monoclinic YNbO4 (space group #13) was studied in WC, where its calculated direct gap Eg,dir equals 3.563 eV. Measurements on YNbO4 (C2/c) find a band gap of 4.1 eV.
rhombohedral Zr3Mo3Bi2 (space group #155) was studied in PET-MAD-S 1.6 (machine-learned potential), where its C44 equals 77.41 GPa.
Within DFT (PBEsol), a 2D slab of BiPN2F2 is found to have a calculated energy band gap of 2.62 eV.
tetragonal CuGaS2 (space group #123) (+2% [001] uniaxial strain) was studied in DFT (PBEsol), where its lowest optical phonon frequency at Γ (imaginary shown as negative) equals 68.28 cm-1.
Within DFT (PBE), monoclinic Al2B3N3P2 (space group #8) (15 GPa) (remark: doubtful) is found to have an electron effective mass of 0.50 mₑ.
Within DFT (PBE), a 2D slab of LiAlI4 (in the LiFeI4 lattice) is found to have an IP of 5.71 eV.
trigonal BaSi2 ([11-20]–[0001] shear strain: +1.5%) was studied in DFT (PBE), where its lowest optical phonon frequency at Γ (imaginary shown as negative) equals 130.6 cm-1.
SrPbZr2O6 (space group Pmm2) (+1.5% uniaxial strain along [010]) was studied in DFT (PBEsol), where its V/N equals 14.4 Å³ per atom.